First-principles data

crystal	case	theory	remark	log10 hopping rate [s⁻¹], metal-bound H to OH, lowest-Ea hop, charge state -1, 100 °C	log10 hopping rate [s⁻¹], metal-bound H to OH, lowest-Ea hop, charge state -1, 250 °C	log10 hopping rate [s⁻¹], metal-bound H to OH, lowest-Ea hop, charge state -1, 400 °C
H interstitial in amorphous In-Sn-Zn-O (In:Sn:Zn = 4:1:1)	mean over sites	HSE06 + transition-state theory with r2SCAN prefactors	a learned potential made the glass; not checked against measurements; only 5 of 18 sites gave a value; in r2SCAN it would probably ionise first at some sites; a larger cell would probably lower r2SCAN's barrier at most sites	3.5	6.4	8.0